Calculated properties

Task: estimate the PBEsol result for trigonal Ge2 S1 Se2 Sn1 (space group P3m1, #156).
Answer: incompressibility 49 GPa

Q: What does SevenNet-0 (machine-learned potential) give for monoclinic In1 O9 Sc5 (space group Cm, #8)?
A: The incompressibility is 132 GPa.

Q: What does PBE give for cubic ordered LiZnAs<sub>0.75</sub>P<sub>0.25</sub> (space group P-43m, #215)?
A: The incompressibility is 56 GPa.

Task: estimate the MACE-MPA-0+D3(BJ) (machine-learned potential) result for monoclinic ordered K<sub>1.5</sub>Na<sub>1.5</sub>SbO<sub>4</sub> (space group P2, #3).
Answer: incompressibility 60 GPa

Q: What does vdW-DF2 give for Sn3PbSe4 (space group Pm-3m)?
A: The incompressibility is 40 GPa.

Q: What does r2SCAN give for hexagonal ordered Be<sub>5</sub>Hf<sub>0.5</sub>Zr<sub>0.5</sub> (space group P6/mmm, #191)?
A: The incompressibility is 132 GPa.

Q: What does PBEsol give for orthorhombic Ba1 Na3 P3 Sr2 (space group Amm2, #38)?
A: The incompressibility is 39 GPa.

Task: estimate the Stillinger-Weber (force field) result for ZnCd2Hg3S3Te3 (space group Cm).
Answer: incompressibility 58 GPa

Task: estimate the PBEsol result for trigonal Ga2 Lu1 O6 Sc1 (space group P-3m1, #164).
Answer: incompressibility 192 GPa

Task: estimate the MACE-MPA-0 (machine-learned potential) result for trigonal ordered Ga<sub>1.5</sub>Al<sub>0.5</sub>NP (space group P3m1, #156).
Answer: incompressibility 96 GPa

Q: What does MACE-MPA-0 (machine-learned potential) give for LaZn3O4 (space group P-43m)?
A: The incompressibility is 100 GPa.

In the lab, Ag (Fm-3m) shows a bulk modulus of 103 GPa (isotropic).
Task: estimate the PBE result for Ag (space group Fm-3m).
Answer: incompressibility 92 GPa

Q: What does PBEsol give for tetragonal Pb3 S2 Se1 (space group I4/mmm, #139)?
A: The incompressibility is 58 GPa.

Q: What does r2SCAN give for YLuB4C4 (space group P4/m)?
A: The incompressibility is 188 GPa.

Task: estimate the PET-OMat-S (machine-learned potential) result for Na3BSeS2 (space group C2/c).
Answer: incompressibility 16 GPa

Q: What does rigid-ion Morse (force field) give for rhombohedral Al3 O6 Sc1 (space group R3, #146)?
A: The incompressibility is 249 GPa.

Task: estimate the PET-MAD-S 1.6 (machine-learned potential) result for HfPtSi2 (space group Pmc21).
Answer: incompressibility 147 GPa

Q: What does GFN1-xTB (tight binding) give for monoclinic C1 Ge1 Si10 Sn4 (space group Pm, #6)?
A: The incompressibility is 69 GPa.

As measured, Sn3N4 (γ, spinel, Fd-3m) has a bulk modulus of 149 GPa (equation of state).
Q: What does SevenNet-l3i5 (machine-learned potential) give for β-tritin tetranitride (space group P6<sub>3</sub>/m, #176)?
A: The incompressibility is 105 GPa.

Q: What does PET-OMAD-S+D3(BJ) (machine-learned potential) give for Sn4S3Se5 (space group Pm)?
A: The incompressibility is 43 GPa.

Q: What does LDA give for trigonal ordered Sn<sub>0.5</sub>Ge<sub>0.25</sub>Si<sub>0.25</sub> (space group P3m1, #156)?
A: The incompressibility is 58 GPa.

Q: What does r2SCAN+D4 give for orthorhombic ordered In<sub>0.5</sub>Ga<sub>0.25</sub>Al<sub>0.25</sub>As<sub>0.5</sub>P<sub>0.5</sub> (space group Pmm2, #25)?
A: The incompressibility is 73 GPa.

Task: estimate the SevenNet-0 (machine-learned potential) result for monoclinic ordered In<sub>4</sub>Se<sub>1.25</sub>S<sub>1.75</sub> (space group Pm, #6) (remark: doubtful: it relaxed to a cell whose proportions differ from the given one's by over 8%).
Answer: incompressibility 23 GPa

Q: What does PBEsol give for ScInGeSiO7 (space group P1)?
A: The incompressibility is 144 GPa.

Q: What does PBE give for orthorhombic ordered AlSb<sub>0.5</sub>As<sub>0.5</sub> (space group Pmc2<sub>1</sub>, #26)?
A: The incompressibility is 57 GPa.

Task: estimate the PET-MAD-S 1.6 (machine-learned potential) result for orthorhombic Pd1 Si2 Ti1 (space group Pmn2<sub>1</sub>, #31).
Answer: incompressibility 139 GPa

Q: What does PET-OMAD-S (machine-learned potential) give for orthorhombic Hg1 Se3 Zn2 (space group Imm2, #44)?
A: The incompressibility is 58 GPa.

Q: What does PBE give for monoclinic As4 Nb1 V1 (space group Cm, #8)?
A: The incompressibility is 123 GPa.

Q: What does PBE give for YScP2O8 (space group I-4m2)?
A: The incompressibility is 142 GPa.

Q: What does SevenNet-l3i5 (machine-learned potential) give for monoclinic Ge1 O8 Pb1 Si1 Sn1 (space group P2, #3)?
A: The incompressibility is 178 GPa.

Experiment gives ZrC (Fm-3m) a bulk modulus of 206 GPa (298 K).
Task: estimate the r2SCAN result for rock-salt zirconium(IV) carbide.
Answer: incompressibility 231 GPa

Task: estimate the LDA result for Li3PSe2S2 (space group Fmm2).
Answer: incompressibility 35 GPa